{"formula": "Li₃N", "sg": "P6/mmm", "xc": "DFT (r2SCAN)", "hole effective mass (harmonic mean over directions) [mₑ]": 1.399}
{"formula": "L12 MgAg3", "sg": "Pm-3m", "case": "+1.5% biaxial strain in the (001) plane", "xc": "DFT (LDA)", "N(E) within ~0.2 eV of EF [states/eV per atom]": 0.290, "Fermi-surface average of vF [10⁵ m/s]": 12.10}
{"formula": "ordered Ni₂Ge₀.₅Si₀.₅", "sg": "P-6m2", "case": "under 9 GPa pressure", "xc": "DFT (PBE)", "N(E) within ~0.2 eV of EF [states/eV per atom]": 0.574}
{"formula": "FeGdPt", "sg": "Imma", "xc": "DFT (PBE)", "a-axis lattice constant [angstrom]": 5.087, "unit-cell edge length b [angstrom]": 5.571, "unit-cell parameter c [angstrom]": 7.588, "D_calc [g/cm³]": 12.61, "mean NN distance [angstrom]": 2.753}